Simulation summary

vdW-DF-cx predicts that Nb2Ir3Zn in P4/mmm, tetragonal (on the lattice of Mn2Ir3Zn) has a DOS near EF (about ±0.2 eV) of 0.700 states/eV per atom. HSE06 hybrid DFT gives PbSi7C2 in Imm2, orthorhombic a DOS near EF (about ±0.2 eV) of 0.161 states/eV per atom. DFT-LDA gives HfNbSe2Te2 in Cm a DOS near EF (about ±0.2 eV) of 0.513 states/eV per atom. DFT-LDA predicts that Ni3Cu in Pmmn, orthorhombic has a DOS near EF (about ±0.2 eV) of 1.542 states/eV per atom, a spin polarization near the Fermi level of -66.63 % and a largest on-site spin moment of 0.470 μB. r²SCAN+D3(BJ)-ATM gives TiNb3B4 in Pmm2, orthorhombic a DOS near EF (about ±0.2 eV) of 0.265 states/eV per atom. OFR2 gives PbHgZnTe3 in I4mm (at 3 GPa) a DOS near EF (about ±0.2 eV) of 0.464 states/eV per atom. GGA-PBEsol predicts that CoCuSn2 in P-3m1, trigonal has a DOS near EF (about ±0.2 eV) of 0.623 states/eV per atom and an average vF of 5.716 10⁵ m/s. DFT-LDA gives CaPdP in P63/mmc, hexagonal (-1% biaxial strain in the (10-10) plane) a DOS near EF (about ±0.2 eV) of 0.629 states/eV per atom.